CuB2C8N8 (C2/m) was studied in r2SCAN+D3(BJ), where its volume equals 14.8 Å³/atom.
Within PBEsol, Al1 Ti4 V1 (Amm2, orthorhombic) is found to have a volume of 15.7 Å³/atom.
Within r2SCAN+D3(BJ), Hf2TaSe3Te3 (P1) is found to have a volume of 27.0 Å³/atom.
Within PET-MAD-S 1.6 (machine-learned potential), Ag1 Ba1 Mg2 Zn1 (I4mm, tetragonal) is found to have a volume of 26.1 Å³/atom.
Within SevenNet-l3i5 (machine-learned potential), Cu1 Ta5 (C2/m, monoclinic) (remark: doubtful: it relaxed to a cell whose proportions differ from the given one's by over 8%) is found to have a volume of 17.3 Å³/atom.
ordered Ba₀.₅Sr₀.₅PtTe (Imm2, orthorhombic) was studied in SOGGA, where its volume equals 26.6 Å³/atom.
Br4 I2 Ir1 Li2 (C2/m, monoclinic) was studied in rVV10, where its volume equals 27.2 Å³/atom.
Within rigid-ion Morse (force field), ordered Sr₀.₅Ca₁.₅GeO₄ (Amm2, orthorhombic) is found to have a volume of 12.1 Å³/atom.